{"compound": "(10-10) slab in vacuum with 6 cation layers cleaved from bulk wurtzite GaN (space group P6_3mc)", "system": "2×1 cell, bare, 1 Sc_Ga per 33 Å² cell, dopants in the second cation layer", "method": "r2SCAN on r2SCAN+rVV10 geometries", "remark": "the same calculation in r2SCAN+rVV10 missed its lab check", "segregation energy relative to the film centre, negative if favourable [eV per Sc]": -0.035}
{"compound": "a free-standing (110) film of 6 cation layers cut from rutile (P42/mnm) TiO2", "system": "2×1 cell, bare, doped with 2 Sc for Ti and 1 O vacancy per 38 Å² cell, dopants in the outermost cation layer", "method": "LDA on r2SCAN+rVV10 geometries", "remark": "the same calculation in r2SCAN+rVV10 missed its lab check", "segregation energy relative to the film centre, negative if favourable [eV per Sc]": -0.477}